crystal  case  functional  remark  result
4H-SiC (space group P6₃mc) in which Te replaces 6.25% of the Si atoms (3.0×10²¹ cm⁻³)  periodic array of neutral dopants, site beside 4 C (quasi-cubic), at the undoped r2SCAN lattice, site symmetry m  r2SCAN  not checked against measurements  mean nearest-neighbour distance of tellurium 2.113 Å; shortest bond length around Te 2.074 Å; length of the longest bond between tellurium and its nearest neighbours 2.199 Å; Te off-centering distance 0.38 Å; mean undoped-host bond length at the substitution site 1.885 Å; direction-averaged linear strain of the lattice at zero stress 1.154 %
InP (F-43m) with Te on 1.56% of the P sites (3.1×10²⁰ cm⁻³)  periodic array of neutral dopants, at the undoped r2SCAN+rVV10 lattice, site symmetry -43m  r2SCAN  not checked against measurements  mean nearest-neighbour distance of tellurium 2.842 Å; Te off-centering distance 0.00 Å; mean undoped-host bond length at the substitution site 2.549 Å